Simulation summary

* Ba2FeTaO6 in P4/mmm, +1.6% biaxial strain in the (001) plane: r2SCAN+rVV10 (remark: not the ground state) net magnetic moment μ 0.49 μ_B/atom
* trigonal Mn₂N in P-31m, up-up-down magnetic order: PBEsol+SOC net magnetic moment μ 0.41 μ_B/atom
* FrKMnF5 in Pmmm: r2SCAN+rVV10 net magnetic moment μ 0.00 μ_B/atom
* monoclinic FeCoNi₄ in P2₁/m: PBEsol net magnetic moment μ 1.11 μ_B/atom
* tetragonal Co₄PtSi₅ in P4/m: SOGGA net magnetic moment μ 0.13 μ_B/atom
* Cu4O3 in I41/amd, -2.4% biaxial strain in the (110) plane, other dimensions held: HISS net magnetic moment μ 0.29 μ_B/atom
* L12 PuAl₃: LDA (remark: not the ground state) net magnetic moment μ 1.34 μ_B/atom
* orthorhombic KLa₂MnO₅ in Immm, moments aligned in the same direction: HSE06 net magnetic moment μ 0.44 μ_B/atom
* TaCo in P4/mmm, on the lattice of TaPd: LDA+SOC net magnetic moment μ 0.00 μ_B/atom
* trigonal VW₂Se₄Te₂ in P3m1: r2SCAN net magnetic moment μ 0.11 μ_B/atom
* MnIrZn4 in C2/m, +0.5% uniaxial strain along [100]: r2SCAN net magnetic moment μ 0.00 μ_B/atom
* trigonal Co₄Pd₃Ni₃ in P3m1, +2% axial strain in the [11-20] direction: BEEF-vdW net magnetic moment μ 0.99 μ_B/atom